| crystal | symmetry | method | density of electronic states g(E) within roughly 0.4 eV on either side of the Fermi level [states/eV per atom] | spin polarization around the Fermi energy [%] | maximum site-projected spin moment [μ_B] |
|---|---|---|---|---|---|
| monoclinic titanium vanadium tin sulfide TiV2SnS8 | P2/m | optB86b-vdW | 0.557 | 59.77 | 1.067 |